First-principles data

With r²SCAN, we obtain for trigonal Li3YBi2 (P-3m1) a ρ of 6.42 g/cm3, an energy relative to the most stable decomposition products of -14 meV per atom, a cohesive energy per atom of 3.05 eV/atom and a DOS at EF of 0.01 per eV per atom. Calculations on rhombohedral KSmS2 (R-3m) with r²SCAN+rVV10 yield a ρ of 3.96 g/cm3 and an energy relative to the most stable decomposition products of -178 meV per atom. With r²SCAN+U, we obtain for zircon-type yttrium chromate(V) a ρ of 4.31 g/cm3 and an energy relative to the most stable decomposition products of -8 meV per atom. With r²SCAN, we obtain for tetragonal BaTi2Nb2O6 (I4/mmm) a ρ of 6.17 g/cm3, an energy relative to the most stable decomposition products of 16 meV per atom, a cohesive energy per atom of 6.63 eV/atom and a DOS at EF of 0.08 per eV per atom.